Calculations on TaCu4Al5 (space group P4/mmm) with PET-OMat-S (machine-learned potential) (remark: doubtful: it relaxed to a cell whose proportions differ from the given one's by over 8%) yield a minimum optical phonon frequency ω_min at the Γ point (imaginary modes negative) of 52.34 cm^-1. With MACE-MPA-0 (machine-learned potential), we obtain for Mn5Si2Al (space group I4/mmm) a minimum optical phonon frequency ω_min at the Γ point (imaginary modes negative) of 99.75 cm^-1. Calculations on ZrTiMoO6 (space group Cm) with PET-OMat-S (machine-learned potential) yield a minimum optical phonon frequency ω_min at the Γ point (imaginary modes negative) of 77.46 cm^-1. With PET-MAD-S 1.6 (machine-learned potential), we obtain for AlB2-type U2Ti a minimum optical phonon frequency ω_min at the Γ point (imaginary modes negative) of 34.20 cm^-1. Calculations on IrNiSi (space group P4/nmm) with PET-OMat-S (machine-learned potential) yield a minimum optical phonon frequency ω_min at the Γ point (imaginary modes negative) of 95.11 cm^-1. Calculations on TiTaCo4Ni2 (space group Pmm2) with EAM (force field) yield a minimum optical phonon frequency ω_min at the Γ point (imaginary modes negative) of 121.0 cm^-1. With PET-OMat-S (machine-learned potential), we obtain for Ag2Cu3 (space group R-3m) a minimum optical phonon frequency ω_min at the Γ point (imaginary modes negative) of 46.54 cm^-1. Calculations on CO2 (space group Pbcn) (under 1.5 GPa) with vdW-DF3-opt2 yield a minimum optical phonon frequency ω_min at the Γ point (imaginary modes negative) of -34.02 cm^-1. With PET-OMat-S (machine-learned potential), we obtain for Sc5AsBi4 (space group Immm) a minimum optical phonon frequency ω_min at the Γ point (imaginary modes negative) of 39.57 cm^-1. With DFT-LDA, we obtain for gray As (under uniaxial strain of -1% in the [1-100] direction) a minimum optical phonon frequency ω_min at the Γ point (imaginary modes negative) of 160.7 cm^-1. With HSE06 hybrid DFT, we obtain for SiSn (space group P-3m1) a minimum optical phonon frequency ω_min at the Γ point (imaginary modes negative) of 49.66 cm^-1. Calculations on BaLa2Co (space group R-3m) with HSE06 hybrid DFT yield a minimum optical phonon frequency ω_min at the Γ point (imaginary modes negative) of 21.88 cm^-1. Calculations on MgCd2Zn3Te6 (space group P3m1) with SevenNet-l3i5 (machine-learned potential) yield a minimum optical phonon frequency ω_min at the Γ point (imaginary modes negative) of 19.87 cm^-1. With PET-OMat-S (machine-learned potential), we obtain for Zn3STe2 (space group P1) a minimum optical phonon frequency ω_min at the Γ point (imaginary modes negative) of 45.66 cm^-1. Calculations on InScZnO4 (space group R3m) with DFT (PBEsol) yield a minimum optical phonon frequency ω_min at the Γ point (imaginary modes negative) of 79.27 cm^-1, a ⟨ε_∞⟩ of 4.652 and a n_∞ (orientational average) of 2.157. With DFT (PBEsol), we obtain for AsGa3N4 (space group Pmm2) a minimum optical phonon frequency ω_min at the Γ point (imaginary modes negative) of -119.2 cm^-1. Calculations on Zn5SeTe4 (space group I-4) with DFT (PBEsol) yield a minimum optical phonon frequency ω_min at the Γ point (imaginary modes negative) of 63.51 cm^-1. Calculations on Ag5Zn4Al (space group P4/mmm) with PET-OMAD-S (machine-learned potential) yield a minimum optical phonon frequency ω_min at the Γ point (imaginary modes negative) of 48.28 cm^-1. With WC, we obtain for HfAu2 (space group I4/mmm) (at 9 GPa) a minimum optical phonon frequency ω_min at the Γ point (imaginary modes negative) of 114.8 cm^-1. Calculations on USn (space group R-3m) (under uniaxial strain of +2.4% in the [0001] direction) with MACE-MPA-0 (machine-learned potential) yield a minimum optical phonon frequency ω_min at the Γ point (imaginary modes negative) of 69.06 cm^-1. With PET-MAD-S 1.6 (machine-learned potential), we obtain for HgCu5 (space group P4/mmm) a minimum optical phonon frequency ω_min at the Γ point (imaginary modes negative) of 72.62 cm^-1. With HSE06 hybrid DFT, we obtain for HfIrNi (space group Cmcm) a minimum optical phonon frequency ω_min at the Γ point (imaginary modes negative) of 85.41 cm^-1. Calculations on Mo4Ag3 (space group Fmmm) with MACE-MPA-0 (machine-learned potential) yield a minimum optical phonon frequency ω_min at the Γ point (imaginary modes negative) of 29.05 cm^-1. Calculations on CaPt2ZnSn (space group P4/nmm) with PET-OMat-S (machine-learned potential) yield a minimum optical phonon frequency ω_min at the Γ point (imaginary modes negative) of 37.44 cm^-1.